Simulation summary

compound, space group, functional, formation energy [eV/atom], experiment
Rb2Ag3Cl5, C2/m, r2SCAN+rVV10, -1.32, -
monoclinic Au5Mg2, C2/c, r2SCAN, -0.40, -
Fr2KPuBr6, Fm-3m, r2SCAN+rVV10, -1.99, -
Au4Sb2Te3, C2/m, r2SCAN+rVV10, -0.02, -
monoclinic C14H12Cl2N2O2Os, C2/c, r2SCAN+rVV10, -0.25, -
orthorhombic Au3Ag2Ba8, Cmmm, r2SCAN, -0.43, -
rhombohedral ZnPt8Y3, R3m, r2SCAN, -1.01, -
orthorhombic AmBaO3, Imma, r2SCAN, -3.08, AmBaO3 (Pm-3m): formation enthalpy -1544.6 kJ/mol (298.15 K)
rhombohedral Pt2Rh6NiLa3, R-3m, r2SCAN, -0.64, -
SrGeVO5, C2/c, r2SCAN+U, -2.58, -
tetragonal SnPd3La2Ge4, P-4m2, r2SCAN, -0.77, -
trigonal V2TiBaO8, P-3m1, r2SCAN, -2.98, -
La2MgAl3, P63/mmc, r2SCAN, -0.45, -
rhombohedral Sr3BaI8, R-3m, r2SCAN+rVV10, -1.94, -
hexagonal Ga9Rh2Ba, P6/mmm, r2SCAN, -0.49, -
hexagonal Ag2Pd6Ge, P-62m, r2SCAN, -0.17, -